triclinic C₂₆H₂₆Br₂O₂P₂ (P1̄) by HSE → calculated band-gap energy 4.3 eV
orthorhombic CdAg₂Br₂Cl₂ (Pmn2₁) by HSE → calculated band-gap energy 2.9 eV
BaCuBi (P63/mmc) by HSE → calculated band-gap energy 0.2 eV
tetragonal In₂Ni₉Sm (P4/mbm) by r²SCAN (remark: 4f levels left out) → calculated band-gap energy 0.0 eV
NaGdPo2 (R-3m) by HSE → calculated band-gap energy 1.5 eV
tetragonal InTaNi₂ (P4/mmm) by r²SCAN → calculated band-gap energy 0.0 eV
MgMnInO4 (P4122) by HSE → calculated band-gap energy 2.9 eV
ikunolite (Bi₄S₃) (R3̄m) by HSE → calculated band-gap energy 0.0 eV